Simulation summary

Compound; Case; Theory; Remark; Quadrupole coupling C_Q of ¹⁷O [MHz]
a-InGaZnO₄ at a low density of 5.24 g/cm³; "O atom (bonded to 1 Ga and 3 Zn; 2.82 Å from the defect) at an O vacancy holding one H (charge -1; as H on metal; the missing O was bonded to 2 In and 2 Zn; nearest metals Zn at 2.1 Å, In at 2.2 Å, In at 2.3 Å, Zn at 2.3 Å and Ga at 3.4 Å)"; HSE06 on r2SCAN geometries; "such values missed their lab check; a learned potential made the glass; it may ionize in a larger cell; metals trap two of the electrons, and in HSE06 such forms are almost never as stable as charge +1"; -3.15